ScAg3GaBi3 in P3m1 by r²SCAN+rVV10 → D$_{calc}$ 9.13 g/cm^3, energy relative to the most stable decomposition products 72 meV per atom, cohesive energy per atom 3.21 eV atom⁻¹, total density of states (TDOS) at E$_{F}$ 0.30 per eV per atom
Y8Si in C2/m by DFT (r2SCAN) → E$_{f}$ -0.2 eV atom⁻¹
Cu3FeSc4O9 in P-6m2 by r²SCAN+U → total magnetic moment per atom 0.0 μB per atom
CaSn(CO$_{3}$)$_{2}$ in P2$_{1}$/c by DFT (r2SCAN) → cell volume per atom 14 A^3/atom
V$_{6}$SiC$_{3}$ (20-1) surface in P2$_{1}$/m by DFT (r2SCAN) → surface energy per unit area 2.3 J m⁻²
Mn$_{3}$Pd in P-4m2 by DFT (r2SCAN) → largest atomic magnetic moment 3.97 μB, saturation magnetization 0.00 T, magnitude of the spin polarisation P at the Fermi energy 0.00 %, ferromagnetic stabilization energy relative to the lowest competing magnetic order -214.3 meV per magnetic atom
Ca$_{4}$MgCo in F-43m by DFT (PBEsol) → E$_{f}$ 0.1 eV atom⁻¹
Nb4Fe4CoSb4 in P-43m, (111) surface by r²SCAN+rVV10 → surface energy per unit area 1.9 J m⁻²
NbNiSi in Pnma by DFT (r2SCAN) → B$_{0}$ 222 GPa
ScGa$_{2}$N$_{3}$ in Cmc2$_{1}$ by DFT (r2SCAN) → cell volume per atom 12 A^3/atom
HfMnB$_{4}$ in P6/mmm by DFT (r2SCAN) → D$_{calc}$ 8.64 g/cm^3, energy relative to the most stable decomposition products 30 meV per atom, cohesive energy per atom 6.40 eV atom⁻¹, total density of states (TDOS) at E$_{F}$ 0.12 per eV per atom
SnSb$_{2}$O$_{7}$ in Pnma by r²SCAN+rVV10 → cell volume per atom 12 A^3/atom
Ba$_{2}$CaRuSb$_{3}$ in Cmcm by DFT (r2SCAN) → cell volume per atom 34 A^3/atom
AgInCr$_{4}$S$_{8}$ in F-43m by classical Monte Carlo in a field (on HSE06's couplings and r²SCAN's moments) → peak isothermal entropy change per unit volume in a 5 T field 25 mJ/(cm³ K), maximum magnetic entropy change for a field change of 5 T 6.0 J/(kg K)
Mn$_{2}$CuGa in I4/mmm by DFT (r2SCAN) → D$_{calc}$ 7.39 g/cm^3, energy relative to the most stable decomposition products 42 meV per atom, cohesive energy per atom 3.44 eV atom⁻¹, total density of states (TDOS) at E$_{F}$ 0.40 per eV per atom
Ag$_{2}$(NO$_{3}$)F in P-6m2 by DFT (r2SCAN) → calculated band-gap energy 0.0 eV
CrLaO3 in R-3c, no. 167 by r²SCAN+U → D$_{calc}$ 6.75 g/cm^3, energy relative to the most stable decomposition products -125 meV per atom [lab value: CrLaO3 (Pnma): density = 6770 kg/m³ (298 K, from lattice constants)]
CaTiP2O6 in P312 by r²SCAN+U → D$_{calc}$ 3.10 g/cm^3, energy relative to the most stable decomposition products 212 meV per atom
cuprite-type Au$_{2}$O by r²SCAN+U → cell volume per atom 18 A^3/atom
Ti$_{3}$Ru$_{3}$OsSb$_{2}$ in R3m by DFT (r2SCAN) → calculated band-gap energy 0.7 eV
Sn(NO$_{3}$)$_{2}$ in P-3m1 by r²SCAN+rVV10 → calculated band-gap energy 3.3 eV
Hf3Ni3As4 in I-43d by r²SCAN+rVV10 → total magnetic moment per atom 0.0 μB per atom
SiTe$_{2}$Se$_{2}$ in P3$_{1}$ by r²SCAN+rVV10 → total magnetic moment per atom 0.0 μB per atom
FeRuO$_{4}$ in P2/c by r²SCAN+U → largest atomic magnetic moment 3.87 μB, saturation magnetization 0.38 T
Fe5Si3 in P4/mmm by DFT (r2SCAN) → largest atomic magnetic moment 2.32 μB, saturation magnetization 0.00 T, magnitude of the spin polarisation P at the Fermi energy 0.00 %, ferromagnetic stabilization energy relative to the lowest competing magnetic order -20 meV per magnetic atom [lab value: Fe5Si3 (D8_8 (Mn5Si3 type), P63/mcm): ordered moment = 1.05 μB (for Fe, 0 K, 4d site); Fe5Si3 (P63/mcm): saturation magnetisation = 0.75 T]
α-KNO$_{3}$ (011) surface by r²SCAN+rVV10 → surface energy per unit area 0.2 J m⁻²
TcRu$_{3}$ in P-6m2 by DFT (r2SCAN) → D$_{calc}$ 12.19 g/cm^3, energy relative to the most stable decomposition products 34 meV per atom, cohesive energy per atom 6.32 eV atom⁻¹, total density of states (TDOS) at E$_{F}$ 0.82 per eV per atom
Mn$_{2}$BeSi$_{3}$ (111) surface in P4mm, non-spin-polarized by DFT (r2SCAN) (remark: may be polar) → surface energy per unit area 2.5 J m⁻²
TbInSiO5 in C2/c by DFT (r2SCAN) → cell volume per atom 13 A^3/atom
Ni$_{2}$VSi in P6$_{3}$/mmc by DFT (r2SCAN) → cell volume per atom 12 A^3/atom
NiAl$_{3}$Ge in R3m by DFT (r2SCAN) → E$_{f}$ -0.3 eV atom⁻¹
NbWS$_{5}$ in Pm by r²SCAN+rVV10 → D$_{calc}$ 5.19 g/cm^3, energy relative to the most stable decomposition products 29 meV per atom, cohesive energy per atom 5.28 eV atom⁻¹, total density of states (TDOS) at E$_{F}$ 0.06 per eV per atom